{"formula": "tetragonal Ga5 Sn1 Ti4(110) surface", "sg": "P4/m", "case": "17.9 Å thick", "xc": "HSEsol", "E_vac − EF [eV]": 3.63}